First-principles data

Compound; System; Theory; Remark; Quadrupole coupling eQVzz/h of ⁷³Ge [MHz]
rutile GeO2; Ru_Ge, charge +1, spin 3/2, about D2h symmetry, nucleus: Ge with 6 O at 1.87 to 1.95 Å, 3.48 Å from the atom with the most spin, mean of 4 alike; PBEsol on HSE06 geometries; "not a gapped ground state in this method; the sign means little, as η is near 1"; 17.5